In2SeS (P3m1), freestanding sheet, 1L; PET-OMAD-S+D3(BJ) (machine-learned potential); cleavage energy: 0.5 J/m2
W2MoS6 (Cm), freestanding sheet, 1L; PET-MAD-S 1.6+D3(BJ) (machine-learned potential); cleavage energy: 0.5 J/m2